Calculated properties

KCNS [Pbcm], P substituting for N, 1 in 8; MACE-MPA-0 (machine-learned potential); substitutional energy 1.84 eV
B3 MgSe; DFT-PBE; average volume per atom 26.9 A^3/atom
SnSeS [P1, #1], 2D sheet, 2 ML; PBE+D3(BJ); harmonic average of the effective mass of holes over crystal directions 0.436 m_e
GeSiN2O [Cm, #8], (010)-oriented surface, film thickness 7.5 Å; PBE+D3; ionization potential (IP) 6.44 eV
In2GaAl3N6 [Cm, #8], neutral fluorine interstitial defect, supercell size: 36 atoms; DFT-PBE; maximum host-atom displacement Δr_max 0.135 Å
RbAuO2 [Cmcm, #63], (100)-oriented surface, film thickness 7.1 Å; DFT-PBEsol; E_surf 0.21 J m-2
CoPdNiSi6 [Imm2], (100) surface, 5.7 Å film; DFT-r2SCAN; work function 4.92 eV
Bi2Sb2Se3Te3 [Cm, #8]; PBE+D3(BJ); formation energy -0.23 eV atom⁻¹
TiGeO4 [Cmmm, #65], (010)-oriented surface, film thickness 13.0 Å; DFT-PBE; E_vac − E_CBM 6.38 eV
L12 PdPt3; DFT (LDA); mixing energy relative to Pt and Pd in the Fm-3m structure -26.00 meV/atom
K2PdAs2 [Cmcm], (100) surface, 6.6 Å film; DFT-HSE06; theoretical electronic band gap 1.33 eV
In2AlSb3 [P3m1, #156], (11-20)-oriented surface, film thickness 6.8 Å; MACE-MPA-0 (machine-learned potential); E_surf 0.41 J m-2